{"compound": "orthorhombic Ti₂Zn₃Ge", "space_group": "Cmcm, #63", "method": "r2SCAN meta-GGA", "cell volume per atom [A^3/atom]": 14.9}
{"compound": "tetragonal GaTiSbO₆", "space_group": "P4₂nm, #102", "method": "r2SCANh", "cell volume per atom [A^3/atom]": 10.5}
{"compound": "rhombohedral AuScO", "space_group": "R-3m, #166", "method": "r2SCAN meta-GGA", "cell volume per atom [A^3/atom]": 15.7}
{"compound": "trigonal Li₂₆AgBi₉", "space_group": "P31m, #157", "method": "r2SCAN+rVV10", "cell volume per atom [A^3/atom]": 18.6}
{"compound": "orthorhombic TiV₂C₂", "space_group": "Immm, #71", "method": "r2SCAN meta-GGA", "cell volume per atom [A^3/atom]": 11.1}
{"compound": "monoclinic Ti₆N₅", "space_group": "C2/m, #12", "method": "r2SCAN meta-GGA", "cell volume per atom [A^3/atom]": 10.3}
{"compound": "hexagonal LiNbCrB₆", "space_group": "P6₃/mmc, #194", "method": "r2SCAN meta-GGA", "cell volume per atom [A^3/atom]": 8.3}
{"compound": "cubic Co₄Ni", "space_group": "P2₁3, #198", "method": "r2SCAN meta-GGA", "cell volume per atom [A^3/atom]": 10.9}
{"compound": "rhombohedral ZrTi₃TaN₅", "space_group": "R3m, #160", "method": "r2SCAN meta-GGA", "cell volume per atom [A^3/atom]": 10.2}
{"compound": "orthorhombic MoTcP₂", "space_group": "Pmm2, #25", "method": "r2SCAN meta-GGA", "cell volume per atom [A^3/atom]": 14.2}
{"compound": "Co3NiCu6", "space_group": "R-3m", "method": "r2SCAN meta-GGA", "cell volume per atom [A^3/atom]": 11.1}
{"compound": "hexagonal HfIr₃B₂", "space_group": "P6/mmm, #191", "method": "r2SCAN meta-GGA", "cell volume per atom [A^3/atom]": 12.8}
{"compound": "hexagonal Mg₃SiPN₅", "space_group": "P6₃mc, #186", "method": "r2SCAN+rVV10", "cell volume per atom [A^3/atom]": 13.2}
{"compound": "tetragonal CuBiSb₂", "space_group": "P4/nmm, #129", "method": "r2SCAN+rVV10", "cell volume per atom [A^3/atom]": 26.2}
{"compound": "trigonal RuSF₂", "space_group": "P3₁21, #152", "method": "r2SCAN+rVV10", "cell volume per atom [A^3/atom]": 14.1}
{"compound": "monoclinic CuCrTiO₄", "space_group": "C2/m, #12", "method": "r2SCAN+U", "cell volume per atom [A^3/atom]": 10.9}